Within r²SCAN, IrCuAl4 (I422) is found to have a density of states N(E) averaged over approximately EF ± 0.4 eV of 0.370 states/eV per atom.
Neutral O in an interstitial position in ordered Hf0.5Ti0.5Se2 (P-3m1) (supercell of 24 atoms) was studied in rev-vdW-DF2, where its density of states N(E) averaged over approximately EF ± 0.4 eV equals 0.294 states/eV per atom.
Within PBEsol, neutral N in an interstitial position in AlB2-type VB2 (supercell of 24 atoms) is found to have a density of states N(E) averaged over approximately EF ± 0.4 eV of 0.394 states/eV per atom.
Al2NAs (P-4m2) was studied in r²SCAN, where its density of states N(E) averaged over approximately EF ± 0.4 eV equals 0.166 states/eV per atom.
Within PBE, Pt4S2SbSe5 (P3m1) (far pair) is found to have a density of states N(E) averaged over approximately EF ± 0.4 eV of 0.266 states/eV per atom.
Within LAK, a neutral Li interstitial in Hf3S2Se3Te (P3m1) (36-atom cell) is found to have a density of states N(E) averaged over approximately EF ± 0.4 eV of 0.193 states/eV per atom.
A neutral O vacancy (next to 2 Ta) in Ba2FeTaO6 (P4/mmm) (supercell of 30 atoms) was studied in r2SCAN+rVV10 (remark: not the ground state), where its density of states N(E) averaged over approximately EF ± 0.4 eV equals 0.150 states/eV per atom, its spin polarization around the Fermi energy equals -51.48 %, its total spin moment ms of the cell equals 12.01 μB and its maximum atom-resolved spin moment equals 3.773 μB.
A neutral Si vacancy (site 1 of 9) in Si3C (P3m1) (36-atom cell) was studied in GFN1-xTB (tight binding), where its density of states N(E) averaged over approximately EF ± 0.4 eV equals 0.272 states/eV per atom.
Within r²SCAN, a neutral Sn vacancy (site 1 of 3) in SnSiGe2 (Pm) (24-atom cell) is found to have a density of states N(E) averaged over approximately EF ± 0.4 eV of 0.204 states/eV per atom.
Within r²SCAN, a neutral Hf vacancy in HfB2 (P-3m1) (54-atom cell) is found to have a density of states N(E) averaged over approximately EF ± 0.4 eV of 0.114 states/eV per atom.
Within r²SCAN, a Pt-on-Fe substitution in Ni3Fe (I4/mmm) (substituted fraction x = 1/8) is found to have a density of states N(E) averaged over approximately EF ± 0.4 eV of 0.823 states/eV per atom, a spin polarization around the Fermi energy of -64.80 %, a total spin moment ms of the cell of 38.56 μB and a maximum atom-resolved spin moment of 3.198 μB.
Within r²SCAN, TaFe2 (Fd-3m) is found to have a density of states N(E) averaged over approximately EF ± 0.4 eV of 0.948 states/eV per atom, a spin polarization around the Fermi energy of 12.17 % and a maximum atom-resolved spin moment of 2.146 μB.